Q: What does PBEsol give for tetragonal intermetallic ScHfAg4 [#123]?
A: The intrinsic resistivity at 300 K is 31.3 μΩ·cm.

Q: What does PBEsol give for hexagonal intermetallic ZrPd2In [#194]?
A: The intrinsic resistivity at 300 K is 23.0 μΩ·cm.

Task: estimate the PBEsol result for tetragonal CaAlSi (calcium aluminum silicide) [#109].
Answer: intrinsic resistivity at 300 K 101.5 μΩ·cm

Q: What does PBEsol give for cubic Sr3InO (strontium indium oxide) [#221]?
A: The intrinsic resistivity at 300 K is 99.5 μΩ·cm.

Task: estimate the r2SCAN result for ZnAg3 [Pmmm] (on the lattice of MgAg3).
Answer: intrinsic resistivity at 300 K 6.0 μΩ·cm

Task: estimate the PBEsol result for tetragonal ordered Mg0.5Cd0.5 [#123] (in the unit cell of PdCd).
Answer: intrinsic resistivity at 300 K 3.2 μΩ·cm

Task: estimate the r2SCAN result for Mg3TiRh4 [P4/mmm].
Answer: intrinsic resistivity at 300 K 6.4 μΩ·cm

Q: What does r2SCAN give for trigonal HfTiInN (hafnium titanium indium nitride) [#164]?
A: The intrinsic resistivity at 300 K is 35.6 μΩ·cm.

Task: estimate the PBEsol result for orthorhombic CaAgGa2Si (calcium silver gallium silicide) [#44] (in the unit cell of CaCuGa2Si).
Answer: intrinsic resistivity at 300 K 11.9 μΩ·cm

Task: estimate the r2SCAN result for trigonal intermetallic AgCu3Ga2 [#156].
Answer: intrinsic resistivity at 300 K 8.2 μΩ·cm

Task: estimate the PBEsol result for Au [Fm-3m] (+3% uniaxial strain along [001], other dimensions held).
Answer: intrinsic resistivity at 300 K 2.9 μΩ·cm
Measurements on unstrained Au (fcc, Fm-3m) find a resistivity of 2.35 μΩ cm (293 K).

Task: estimate the r2SCAN result for hexagonal intermetallic YNi2Zn3 [#191].
Answer: intrinsic resistivity at 300 K 12.8 μΩ·cm

Task: estimate the r2SCAN result for La3CdAl3Ge2 [P-62m] (remark: doubtful).
Answer: intrinsic resistivity at 300 K 146.5 μΩ·cm

Q: What does r2SCAN give for cubic intermetallic CaLi2In [#225] (in the unit cell of CaAu2In)?
A: The intrinsic resistivity at 300 K is 30.6 μΩ·cm.

Q: What does PBEsol give for tetragonal intermetallic HfZr4Zn3 [#123]?
A: The intrinsic resistivity at 300 K is 45.4 μΩ·cm.

Q: What does PBEsol give for orthorhombic ordered Hf0.5Zr0.5B [#38]?
A: The intrinsic resistivity at 300 K is 22.7 μΩ·cm.

Task: estimate the PBEsol result for cubic intermetallic Nb6RuSn [#200].
Answer: intrinsic resistivity at 300 K 69.8 μΩ·cm

Task: estimate the r2SCAN result for tetragonal Mo2Si (molybdenum silicide) [#140].
Answer: intrinsic resistivity at 300 K 35.5 μΩ·cm

Q: What does PBEsol give for tetragonal intermetallic HfRh2Zn [#123]?
A: The intrinsic resistivity at 300 K is 11.8 μΩ·cm.

Task: estimate the r2SCAN result for hexagonal Nb4AlSnC2 (niobium aluminum tin carbide) [#187].
Answer: intrinsic resistivity at 300 K 27.4 μΩ·cm

Q: What does PBEsol give for IrRu [R-3m]?
A: The intrinsic resistivity at 300 K is 6.0 μΩ·cm.

Task: estimate the r2SCAN result for tetragonal intermetallic TiNi2Ga [#123].
Answer: intrinsic resistivity at 300 K 75.3 μΩ·cm

Task: estimate the r2SCAN result for tetragonal intermetallic Ti2NiGa [#123].
Answer: intrinsic resistivity at 300 K 32.6 μΩ·cm

Q: What does PBEsol give for tetragonal intermetallic CaZn3Al4 [#123]?
A: The intrinsic resistivity at 300 K is 10.7 μΩ·cm.

Task: estimate the r2SCAN result for MoTa2W3 [P-3m1].
Answer: intrinsic resistivity at 300 K 4.3 μΩ·cm

Task: estimate the PBEsol result for Mg2Y2Au2AgZn [P-4m2].
Answer: intrinsic resistivity at 300 K 27.3 μΩ·cm

Task: estimate the r2SCAN result for rhombohedral intermetallic ZnAu [#166] (superlattice period 4 + 4).
Answer: intrinsic resistivity at 300 K 9.9 μΩ·cm
As measured, ZnAu (Pm-3m) has a resistivity of 7.9 μΩ cm (298 K).

Task: estimate the r2SCAN result for PdAg [P-6m2].
Answer: intrinsic resistivity at 300 K 3.5 μΩ·cm

Q: What does PBEsol give for orthorhombic PdNiSi2 (palladium nickel silicide) [#31] (in the unit cell of CoNiSi2)?
A: The intrinsic resistivity at 300 K is 12.6 μΩ·cm.

Q: What does PBEsol give for HfZrMoAu [F-43m]?
A: The intrinsic resistivity at 300 K is 19.5 μΩ·cm.

Task: estimate the r2SCAN result for tetragonal CaY2InO (calcium yttrium indium oxide) [#123].
Answer: intrinsic resistivity at 300 K 29.1 μΩ·cm

Task: estimate the PBEsol result for hexagonal YNb2B6 (yttrium niobium boride) [#191].
Answer: intrinsic resistivity at 300 K 9.2 μΩ·cm